{"compound": "SrPdAs", "space_group": "P63/mmc", "system": "(11-20) surface, 8.5 Å film", "method": "r2SCAN", "work function [eV]": 3.74}
{"compound": "CuLaCa2", "space_group": "P4mm", "system": "neutral Vac(Ca) defect (13-fold site), 32-atom cell, from the pure elements", "method": "PBEsol", "formation energy E_f [eV]": 1.26}
{"compound": "In2Pd3As", "space_group": "Cmc2_1", "method": "PBEsol", "K0 [GPa]": 124}
{"compound": "PdRuSc2 (110) surface", "space_group": "P4/mmm", "system": "4.6 Å film", "method": "PBEsol", "work function [eV]": 3.87}
{"compound": "Pd3NiGe4", "space_group": "Pm", "method": "AM05", "density of states within about 0.4 eV of the Fermi energy [states/eV per atom]": 0.307}
{"compound": "Bi2SrO4", "space_group": "C2/m", "system": "S(O) defect (site 2 of 4), 1 in 16", "method": "rVV10", "substitutional energy [eV]": 1.85}
{"compound": "Mg3Pt3In2", "space_group": "P63/mcm", "system": "neutral Ne interstitial, 32-atom cell, from the pure elements", "method": "r2SCAN", "formation energy E_f [eV]": 1.49}
{"compound": "2H-CuYO2", "system": "Hg(Cu) defect, 1 in 8", "method": "HSEsol", "computed largest energy gap near the Fermi level [eV]": 1.426, "computed energy of the lowest unoccupied state relative to the highest occupied state [eV]": 1.040, "net spin magnetization integrated over the cell [μ_B]": 1, "max. atomic spin moment ms [μ_B]": 0.201, "experimental value": "undoped CuYO2 (phase not stated): optical gap 3.5 eV"}
{"compound": "Al2Ru", "space_group": "I4/mmm", "method": "r2SCAN", "a-axis lattice constant [Å]": 3.122, "unit cell dimension c [Å]": 8.437, "calculated density [g cm⁻³]": 6.262, "mean nearest-neighbour (NN) spacing [Å]": 2.584, "average nearest-neighbor distance around Ru (CN = 14) [Å]": 2.779, "experimental value": "Al2Ru (Fddd): density 6.206 g/cm³ (X-ray)"}
{"compound": "Al4CuMo (101) surface", "space_group": "P4/mmm", "system": "10.1 Å film", "method": "HISS", "computed band gap [eV]": 0.00}
{"compound": "AgCd", "space_group": "Pm-3m", "system": "(110) surface, 11.7 Å film", "method": "LDA", "remark": "doubtful: the cells may differ in a second way, such as a distortion that only some of them made, so their differences needn't come from the stated change", "work function [eV]": 4.81}
{"compound": "Ni5V", "system": "(110) film, about 9 Å thick ({311} on the underlying cubic axes), with Cu for the outermost Ni", "method": "r2SCAN", "work function [eV]": 4.58}
{"compound": "AlGaIn2N4", "space_group": "P-42m", "system": "neutral Al(Ga) defect, 32-atom cell, from the pure elements", "method": "SOGGA", "formation energy E_f [eV]": -1.58}
{"compound": "WNiSrRaO6", "space_group": "F-43m", "system": "N(O) defect, 1 in 24", "method": "DD-RSH-CAM", "remark": "not the ground state; doubtful: the moment doesn't fit the electron count, so bands are partly filled on this k-mesh", "computed largest energy gap near the Fermi level [eV]": 3.054, "computed energy of the lowest unoccupied state relative to the highest occupied state [eV]": 0.000, "net spin magnetization integrated over the cell [μ_B]": 8, "max. atomic spin moment ms [μ_B]": 1.867}
{"compound": "MgNi4O8", "space_group": "R-3m", "system": "P substituting for O (3-fold site), 1 in 16", "method": "optPBE-vdW", "remark": "not the ground state; doubtful: the moment doesn't fit the electron count, so bands are partly filled on this k-mesh", "net spin magnetization integrated over the cell [μ_B]": 3.461, "max. atomic spin moment ms [μ_B]": 1.471}
{"compound": "MnFe3", "space_group": "P4/mmm", "system": "(110) surface, 7.8 Å film", "method": "PBEsol", "net magnetic moment μ [μ_B/atom]": 1.98}
{"compound": "Sc5Ru4Ga", "space_group": "P4/mmm", "system": "(101) surface, 9.4 Å film", "method": "HSE06", "work function [eV]": 3.60}
{"compound": "CuTe2Se2", "space_group": "P-1", "system": "neutral H interstitial, 30-atom cell", "method": "HSE06", "density of states within about 0.4 eV of the Fermi energy [states/eV per atom]": 0.266}
{"compound": "PdSr2 (001) surface", "space_group": "Pnma", "system": "9.6 Å film", "method": "HSE06", "computed band gap [eV]": 0.00}
{"compound": "WTa2HfC4", "space_group": "Cm", "method": "vdW-DF2", "E_f [eV atom⁻¹]": -0.51}
{"compound": "Ca3GeN", "space_group": "Pm-3m", "method": "r2SCAN", "density of states within about 0.4 eV of the Fermi energy [states/eV per atom]": 0.639}
{"compound": "NiCo3", "space_group": "P6_3/mmc", "system": "neutral Vac(Co) defect, 24-atom cell", "method": "vdW-DF-cx", "density of states within about 0.4 eV of the Fermi energy [states/eV per atom]": 0.991, "spin polarization near the Fermi level [%]": -55.23, "net spin magnetization integrated over the cell [μ_B]": 31.35, "max. atomic spin moment ms [μ_B]": 1.659}
{"compound": "Al6NP4As", "space_group": "Pm", "system": "neutral Vac(Al) defect (site 4 of 6), 48-atom cell", "method": "LDA", "remark": "doubtful: the moment doesn't fit the electron count, so bands are partly filled on this k-mesh", "net spin magnetization integrated over the cell [μ_B]": 0.663, "max. atomic spin moment ms [μ_B]": 0.158}
{"compound": "Ag4Cu", "space_group": "I4/mmm", "method": "BEEF-vdW", "density of states within about 0.4 eV of the Fermi energy [states/eV per atom]": 0.275}
{"compound": "La6As3TeSe2", "space_group": "P-1", "method": "PBEsol", "density of states within about 0.4 eV of the Fermi energy [states/eV per atom]": 0.414}
{"compound": "Ni15Fe4Mn", "space_group": "P4/mmm", "method": "PBEsol", "density of states within about 0.4 eV of the Fermi energy [states/eV per atom]": 0.850, "spin polarization near the Fermi level [%]": -42.60, "max. atomic spin moment ms [μ_B]": 3.216}
{"compound": "inverse Heusler Mn2CoAl", "space_group": "F-43m", "system": "Na substituting for Al, 1 in 8", "method": "PBEsol", "remark": "doubtful: the moment doesn't fit the electron count, so bands are partly filled on this k-mesh", "computed energy of the lowest unoccupied state relative to the highest occupied state [eV]": 0.000}
{"compound": "FeMgCs2H6", "space_group": "P-3m1", "method": "r2SCAN", "mean atomic volume [Å³/atom]": 16.4}
{"compound": "Cu10In5B5Se18Br2", "space_group": "P1", "system": "close pair", "method": "LDA", "remark": "doubtful: it includes the strain energy of another functional's geometry", "pair interaction energy E_int (negative values indicate attraction) [eV]": -0.639}
{"compound": "wolframite-type VFeO4 (001) surface", "system": "4.8 Å film", "method": "PBEsol", "remark": "not the ground state", "ionisation energy [eV]": 6.92}
{"compound": "NbEuO4", "space_group": "C2/c", "system": "Ti(Eu) defect, 1 in 4", "method": "HSE06", "density of states within about 0.4 eV of the Fermi energy [states/eV per atom]": 0.184, "spin polarization near the Fermi level [%]": 86.63, "net spin magnetization integrated over the cell [μ_B]": 19, "max. atomic spin moment ms [μ_B]": 6.396}
{"compound": "ScTi2Al4", "space_group": "I4/mmm", "system": "neutral H interstitial, 28-atom cell", "method": "r2SCAN", "maximum displacement of a host atom from its unrelaxed position [Å]": 0.072}